Simulation summary

- Si(100)-(2×1), with one H on each dimer atom, etch step (*Ge)2(*GeH)SiF + HF(g) → (*Ge)(*GeH)SiF2 + *GeH (HF breaking the Si-Ge back bond; Ge in place of three of the site's Si neighbours), 1.18 nm² cell: RPBE//r2SCAN+rVV10 (remark: not checked against measurements) E_ads before reaction (negative = bound) -0.06 eV, reaction energy relative to the separated reactants -0.24 eV